First-principles data

We ran r²SCAN ΔSCF on r²SCAN+rVV10 geometries on a surface Mo atom (bonded to O and 10 Mo, and to C of the adsorbate; 1.0 Å below the adsorbate-free surface's top heavy atom) beside intact adsorbed W(CO)6 on Mo(110)-(2×1)-O (θ = 1/2, 3-fold hollow sites) (adsorbed at an areal density of 0.89/nm²) (remark: its lab check passed, but had no case like this; at best metastable, as a reacted form is lower) and found that its core-level Mo 3d5/2 binding energy (from the Fermi level, calibrated to one measured line) is 227.98 eV, its core-level Mo 3d5/2 binding-energy shift (relative to the substrate's own line) is 0.09 eV, its initial-state part of the Mo 3d5/2 shift (relative to the substrate's own line) is 0.17 eV and its final-state (screening) part of the Mo 3d5/2 shift (relative to the substrate's own line) is -0.08 eV.